stannite CuZn2GaSe4, mercury incorporated on the copper sublattice, 1 in 4 | DFT-PBEsol | unit-cell parameter a: 5.684 Å | lattice constant c: 11.26 Å | ⟨d⟩ from the doped site to its 4 NNs: 2.647 Å | volume change per atom: 3.518 %
Mg4ZnO5 (No. 166) | DFT-r2SCAN | unit-cell parameter a: 2.979 Å | lattice constant c: 36.46 Å
NbSiC2, (11-20)-oriented film, about 8 Å thick | DFT-PBEsol | unit-cell parameter a: 5.516 Å | cell length b: 5.828 Å | nearest-neighbor distance averaged over all atoms: 1.901 Å | out-of-plane distance between the outermost atoms: 6.490 Å
ZrTaC2 (No. 123) | DFT-PBE | unit-cell parameter a: 3.247 Å | lattice constant c: 4.565 Å | ρ: 10.22 g/cc | nearest-neighbor distance averaged over all atoms: 2.282 Å | shortest interatomic distance: 2.282 Å
InAl2GaS6 (No. 146) | DFT (LDA) | unit-cell parameter a: 6.142 Å | lattice constant c: 16.53 Å
CoNiB2 (No. 12) | DFT-PBEsol | unit-cell parameter a: 7.216 Å | cell length b: 2.865 Å | lattice constant c: 5.966 Å | ρ: 7.500 g/cc | nearest-neighbor distance averaged over all atoms: 1.931 Å | lattice parameter β (conventional cell): 90.11 deg
NaCl-type LiH | DFT-PBEsol | unit-cell parameter a: 3.980 Å | ρ: 0.838 g/cc | nearest-neighbor distance averaged over all atoms: 1.990 Å | shortest interatomic distance: 1.990 Å; vs experiment: a = 4.085 Å (rock salt, X-ray diffraction), density 0.78 g/cm³ (cubic, 298 K)
Ba3SSe2 (No. 187) | DFT-PBE | unit-cell parameter a: 4.584 Å | lattice constant c: 23.64 Å